Calculated properties

Q: What does r2SCAN+rVV10 give for Re2O5(SO4)2 (Pbcm)?
A: The density of states effective mass of holes is 17 m_0, the effective density of states for holes at T = 300 K is 1.8e+21 cm⁻³ and the energy offset between the first and second valence bands is 0.00 eV.

Task: estimate the r2SCAN+rVV10 result for I2 S1 Se1 Zr1 (P$\bar{1}$).
Answer: density of states effective mass of holes 2.1 m_0, effective density of states for holes at T = 300 K 7.9e+19 cm⁻³ and energy offset between the first and second valence bands 0.27 eV

Q: What does r2SCAN+rVV10 give for TlHBr (Immm)?
A: The density of states effective mass of holes is 1.7 m_0, the effective density of states for holes at T = 300 K is 5.5e+19 cm⁻³ and the energy offset between the first and second valence bands is 0.23 eV.

Task: estimate the r2SCAN+rVV10 result for C$_6$H$_4$N$_4$O$_3$Zn (P2$_1$/c).
Answer: density of states effective mass of holes 13 m_0, effective density of states for holes at T = 300 K 1.2e+21 cm⁻³ and energy offset between the first and second valence bands 0.00 eV

Q: What does r2SCAN+rVV10 give for C2H4CdIN5 (P21/c)?
A: The density of states effective mass of holes is 9.2 m_0, the effective density of states for holes at T = 300 K is 7e+20 cm⁻³ and the energy offset between the first and second valence bands is 0.00 eV.

Task: estimate the r2SCAN+rVV10 result for Cs1 H2 I1 S1 (Pmma).
Answer: density of states effective mass of holes 2.6 m_0, effective density of states for holes at T = 300 K 1e+20 cm⁻³ and energy offset between the first and second valence bands 0.00 eV

Task: estimate the r2SCAN+rVV10 result for C$_4$H$_6$FKN$_2$O$_6$S (P$\bar{1}$).
Answer: density of states effective mass of holes 13 m_0, effective density of states for holes at T = 300 K 1.2e+21 cm⁻³ and energy offset between the first and second valence bands 0.01 eV

Q: What does r2SCAN+rVV10 give for Bi4 S1 Te5 (Cm)?
A: The density of states effective mass of holes is 0.26 m_0, the effective density of states for holes at T = 300 K is 3.3e+18 cm⁻³ and the energy offset between the first and second valence bands is 0.65 eV.

Task: estimate the r2SCAN+rVV10 result for Gd1 I2 S2 Sc1 (Pmm2).
Answer: density of states effective mass of holes 0.90 m_0, effective density of states for holes at T = 300 K 2.1e+19 cm⁻³ and ΔE to next VB (same spin) 0.10 eV

Task: estimate the r2SCAN+rVV10 result for Br6 Sc1 Y1 (C2).
Answer: density of states effective mass of holes 4.0 m_0, effective density of states for holes at T = 300 K 2e+20 cm⁻³ and energy offset between the first and second valence bands 0.07 eV

Q: What does r2SCAN+rVV10 give for Br4 Tl1 Y1 (C2/m)?
A: The density of states effective mass of holes is 1.4 m_0, the effective density of states for holes at T = 300 K is 4.3e+19 cm⁻³ and the energy offset between the first and second valence bands is 0.51 eV.

Q: What does r2SCAN+rVV10 give for H2 S1 Tl2 (C2/m)?
A: The density of states effective mass of holes is 3.2 m_0, the effective density of states for holes at T = 300 K is 1.4e+20 cm⁻³ and the energy offset between the first and second valence bands is 0.57 eV.

Q: What does HSE06 give for CuMg7O8 (P4/mmm)?
A: The density of states effective mass of holes is 1.2 m_0 and the effective density of states for holes at T = 300 K is 3.3e+19 cm⁻³.

Task: estimate the r2SCAN+rVV10 result for Bi3 P1 S3 (P2$_1$/m).
Answer: density of states effective mass of holes 0.47 m_0, effective density of states for holes at T = 300 K 8e+18 cm⁻³ and energy offset between the first and second valence bands 0.18 eV

Q: What does r2SCAN+rVV10 give for Br1 I1 Rh2 S2 (Cm)?
A: The density of states effective mass of holes is 4.5 m_0, the effective density of states for holes at T = 300 K is 2.4e+20 cm⁻³ and the energy offset between the first and second valence bands is 0.15 eV.

Task: estimate the r2SCAN+rVV10 result for AlCl3 (C2/m).
Answer: density of states effective mass of holes 2.0 m_0, effective density of states for holes at T = 300 K 7.1e+19 cm⁻³ and energy offset between the first and second valence bands 0.20 eV